First-principles data

Formula & Space group & Case & Method & Result \\
\hline
ordered NaSn₀.₅Ge₀.₅Cl₃ & R3 & -1.5% strain along the [11̄00] axis, no transverse cell relaxation & DFT (PBEsol) & min. optical phonon freq. at Γ (imag. as negative) 47.03 cm^-1; average electronic part of the relative permittivity 3.715; zero-frequency electronic refractive index (directional average) 1.927 \\
Ag2ZnPbS4 & I-4 & - & DFT (PBEsol) & min. optical phonon freq. at Γ (imag. as negative) 33.92 cm^-1 \\
Pd₃Zn₂Al & Cmmm & with the lattice vectors of Cu₃Zn₂Al & PET-OMat-S (machine-learned potential) & min. optical phonon freq. at Γ (imag. as negative) 65.19 cm^-1 \\
PbGe₃Si & Imm2 & - & DFT (PBEsol) & min. optical phonon freq. at Γ (imag. as negative) 29.10 cm^-1 \\
ordered In₀.₅Ga₀.₅P₀.₅As₀.₅ & R3m & biaxially strained by -4.5% in the (0001) plane, cell otherwise fixed & DFT (PBEsol) & min. optical phonon freq. at Γ (imag. as negative) 33.82 cm^-1 \\
MoSi2-type Au₂Al & I4/mmm & uniaxially strained by -0.8% along [110] & DFT (PBEsol) & min. optical phonon freq. at Γ (imag. as negative) 88.42 cm^-1 \\
NbMnRuIr & F-43m & +1% biaxial strain in the (111) plane & r2SCAN meta-GGA & min. optical phonon freq. at Γ (imag. as negative) 172.8 cm^-1 \\
ordered In₀.₅Al₀.₂₅Ga₀.₂₅P₀.₅Sb₀.₅ & Cm & - & DFT (PBEsol) & min. optical phonon freq. at Γ (imag. as negative) 38.19 cm^-1 \\